DFT (r2SCAN) predicts that the 90° Lomer dislocation in indium(III) arsenide (InAs) in F4̄3m (Burgers vector 1/2⟨110⟩, line along ⟨110⟩, glide plane (001), core structure: 5/7 ring, dipole array with cores 21 Å apart) (remark: not checked against measurements; the crystal between the cell's cores is strongly sheared) has a prelogarithmic elastic factor of 0.404 eV/Å and an excess volume per unit length (mean of the As and In cores) of 2.5 Å³/Å.
DFT (r2SCAN) predicts that the Frank partial of interstitial type in GaSb in F-43m (Burgers vector 1/3⟨111⟩, line along ⟨110⟩, fault plane (111), lowest core structure found, dipole array with cores 22 Å apart) (remark: not checked against measurements) has a prelogarithmic elastic factor of 0.293 eV/Å and an excess volume per unit length (mean of the Ga and Sb cores) of 1.7 Å³/Å.
DFT (r2SCAN) gives the Frank partial of interstitial type in SiC in F-43m (Burgers vector 1/3⟨111⟩, line along ⟨110⟩, fault plane (111), lowest core structure found, dipole array with cores 15 Å apart) (remark: not checked against measurements) a prelogarithmic elastic factor of 0.790 eV/Å and an excess volume per unit length (mean of the C and Si cores) of 2.0 Å³/Å.
DFT (r2SCAN) gives the intrinsic Frank partial in germanium (Ge) in Fd3̄m (partial with b = 1/3⟨111⟩ bounding a (111) stacking fault, ξ ∥ ⟨110⟩, lowest-energy core of those found, dipole supercell with cores 16 Å apart) (remark: not checked against measurements) a prelogarithmic elastic factor of 0.376 eV/Å and an excess volume per unit length of 4.0 Å³/Å.